Calculated properties

Q: What does HSE06-D3(BJ)//r2SCAN+rVV10 give for the etch step (*O)SiF3 + HF(g) + HF(g) → *OH + HF(g) + SiF4(g) (HF breaking the last Si-O back bond, with a second HF as the proton's relay; once the site has reacted with 2 HF; the site also has a dative bond to *NH2) on amorphous Si2N2O with 1.7 NH2, 3.4 OH and 3.4 NH per nm² (at the Si that starts bonded to F at 1.64, F at 1.64, F at 1.67, N at 1.75 and O at 1.77 Å, whose 1.77 Å bond breaks, 1.18 nm² cell) (remark: r2SCAN+rVV10 missed its lab check on barriers; a higher saddle may lie on the way; its edge-sharing tetrahedra may be unusually reactive; one patch of a glass that a learned potential made; one site of one small amorphous model; the reference surface relaxed to a lower form; the relay never takes the proton; the surface is metastable, as it has a lower form)?
A: The saddle-point energy relative to the separated-reactant asymptote is 0.61 eV.